DFT results

Compound, Symmetry, Case, Method, Remark, Result, experiment
YPtIn4, Cmcm, -, r²SCAN, -, E_f -0.60 eV per atom, -
monoclinic SrFe2O4, Cm, -, r2SCAN+U, -, largest local moment 3.68 μ_B; J_s 0.00 T; energy of the lowest non-ferromagnetic order relative to the ferromagnetic state -331.6 meV per magnetic atom, -
monoclinic Li2BaHfSi2O8, C2/m, -, HSE06, -, net magnetization 0.00 Bohr magnetons per atom, -
tetragonal thorium oxide sulfide, P4/nmm, -, r²SCAN, -, density ρ 8.68 g/cm^3; E_hull (compound itself excluded from the hull) -109 meV per atom; cohesive energy 7.25 eV per atom, "density 8.78 g/cm³ (PbFCl type, X-ray density)"
Mn2ZnP2, P42/nmc, -, r²SCAN, -, V/N 17.9 Å^3/atom, -
tetragonal Fe2BeB2, P4/mbm, -, PBE, -, density ρ 6.07 g/cm^3; E_hull (compound itself excluded from the hull) -95 meV per atom; cohesive energy 5.63 eV per atom; DOS at the Fermi level 0.36 per eV per atom, -
rhombohedral Ba5Mn2Te2F10, R-3m, -, r2SCAN+U, -, E_f -3.40 eV per atom, -
triclinic Mn3O2(PO4)2, P-1, -, r2SCAN+U, the magnetic order is undecided, net magnetization 0.00 Bohr magnetons per atom, -
orthorhombic TcSiB, Pnma, -, r²SCAN, -, E_f -0.43 eV per atom, -
monoclinic tripotassium hexafluorocobaltate, P21/c, spin polarisation off, r2SCAN+U, -, calculated minimum direct band gap 3.92 eV, -
tetragonal Cs3InH6, I4/m, -, r²SCAN, -, density ρ 4.06 g/cm^3; E_hull (compound itself excluded from the hull) 18 meV per atom; cohesive energy 2.04 eV per atom, -
monoclinic ferrous orthotitanate, C2/m, -, r2SCAN+U, -, density ρ 4.76 g/cm^3; E_hull (compound itself excluded from the hull) 11 meV per atom, "Fe2TiO4 (ulvöspinel, Fd-3m): density 4.78 g/cm³"
rhombohedral LiAgV2Cl6, R3, -, r2SCAN+U, -, E_f -1.49 eV per atom, -
BaCo4SnO7, F-43m, -, r2SCAN+U, -, density ρ 5.95 g/cm^3; E_hull (compound itself excluded from the hull) 16 meV per atom, -
BiCdO2I, C2/m, -, PBE, -, V/N 21.9 Å^3/atom, -
LaPt2Al, Cmcm, -, r²SCAN, -, V/N 20.6 Å^3/atom, -
tetragonal LiAg2VO4, I-4, -, r²SCAN, -, E_f -1.68 eV per atom, -
PbPtF6, R-3, -, r²SCAN, -, r2SCAN-calculated ε_inf 3.40, -
tetragonal ZnInGaTe4, I-4, -, HSE06, -, net magnetization 0.00 Bohr magnetons per atom, -
rhombohedral LiMn2AsO6, R3, -, r2SCAN+U, -, density ρ 4.76 g/cm^3; E_hull (compound itself excluded from the hull) 20 meV per atom, -
orthorhombic Ag2SiS3, Cmc21, -, r2SCANh, -, E_f -0.49 eV per atom, -
triclinic CuAuBr4, P-1, -, r2SCAN+rVV10, -, net magnetization 0.00 Bohr magnetons per atom, -
U2Si, Cmcm, -, r²SCAN, -, net magnetization 0.04 Bohr magnetons per atom, -
tetragonal KTlMnCl6, I-4, -, r2SCAN+U, -, largest local moment 4.43 μ_B; J_s 0.00 T; energy of the lowest non-ferromagnetic order relative to the ferromagnetic state -27.8 meV per magnetic atom, -